Simulation summary

r2SCAN+rVV10 run on antipolar o-ZrO2 (Pbca) with 6.25% La cation substitution compensated by 1.56% vacancies on the O sublattice, epitaxially strained to the (001) plane of the polar phase at 0% biaxial strain, in its own lowest-energy orientation, single Zr30La2O63 SQS finished: effective coordination number of lanthanum = 6.6, d_mean(La), bond length = 2.396 angstrom, effective coordination number of zirconium = 6.7, d_mean(Zr), bond length = 2.151 angstrom, effective coordination number of oxygen = 3.4, d_mean(O), bond length = 2.155 angstrom